Task: estimate the r²SCAN+rVV10 result for trigonal W2ZnCdN4 [P3m1].
Answer: magnetic moment 0.0 μB/atom

Task: estimate the r²SCAN result for tetragonal Sc6CuN4 [I4/mmm] (remark: the magnetic order is undecided).
Answer: magnetic moment 0.1 μB/atom

Q: What does r²SCAN give for monoclinic BaTeF [P21/c]?
A: The magnetic moment is 0.0 μB/atom.

Q: What does r²SCAN+rVV10 give for monoclinic Bi2MgCa2 [Pm]?
A: The magnetic moment is 0.0 μB/atom.